DFT results

r2SCAN meta-GGA gives rhombohedral BaRu₂Cd (R3̄m) a density of 7.173 g/cm^3, a ⟨d_NN⟩ of 2.741 Å, a unit-cell edge length a of 4.583 Å, a c-axis lattice parameter of 17.25 Å and an average of the 7 shortest interatomic distances from the Ru site of 2.707 Å. r2SCAN meta-GGA predicts that orthorhombic Ga₂Al₄Sb₃As₃ (Pmm2) has a density of 4.458 g/cm^3, a ⟨d_NN⟩ of 2.544 Å, a unit-cell edge length a of 4.191 Å, a lattice constant b of 4.192 Å, a c-axis lattice parameter of 17.75 Å and an average of the 4 shortest interatomic distances from the Sb site of 2.632 Å. r2SCAN meta-GGA gives orthorhombic ZnPb₂S₃ (Immm) a density of 6.886 g/cm^3, a ⟨d_NN⟩ of 2.680 Å, a unit-cell edge length a of 3.871 Å, a lattice constant b of 5.854 Å, a c-axis lattice parameter of 12.26 Å and an average of the 6 shortest interatomic distances from the Zn site of 2.673 Å. r2SCAN meta-GGA predicts that BaCa2SiO5 (P-42m) has a density of 3.956 g/cm^3, a ⟨d_NN⟩ of 2.025 Å, a unit-cell edge length a of 5.093 Å, a c-axis lattice parameter of 5.269 Å, a mean interatomic distance between barium and its 6 nearest neighbouring atoms of 2.585 Å and a mean interatomic distance between calcium and its 6 nearest neighbouring atoms of 2.490 Å. GGA-PBEsol predicts that rhombohedral Cd₃SnS₃Se (R3m) has a density of 6.160 g/cm^3, a ⟨d_NN⟩ of 2.746 Å, a unit-cell edge length a of 3.928 Å, a c-axis lattice parameter of 38.20 Å and an average of the 6 shortest interatomic distances from the Cd site of 2.749 Å. r2SCAN meta-GGA predicts that tetragonal Mg₂Y₆GaSi₃ (I4mm) has a density of 4.298 g/cm^3, a ⟨d_NN⟩ of 3.064 Å, a unit-cell edge length a of 5.234 Å, a c-axis lattice parameter of 20.76 Å, a mean interatomic distance between gallium and its 8 nearest neighbouring atoms of 3.115 Å and a mean interatomic distance between silicon and its 8 nearest neighbouring atoms of 3.080 Å. r2SCAN meta-GGA gives monoclinic ZrWSn₂Se₆S₂ (C2/m) a density of 5.634 g/cm^3, a ⟨d_NN⟩ of 2.563 Å, a unit-cell edge length a of 13.01 Å, a lattice constant b of 7.645 Å, a c-axis lattice parameter of 7.378 Å and a β (conventional cell) of 122.5 deg. When SiO2 (amorphous, fused quartz glass) is measured, the density is 2.2 g/cm³ (293 K). r2SCAN+D3(BJ) predicts that SiO2 (P-3m1) has a density of 3.560 g/cm^3, a ⟨d_NN⟩ of 1.785 Å, a unit-cell edge length a of 2.668 Å and an average of the 3 shortest interatomic distances from the O site of 1.785 Å.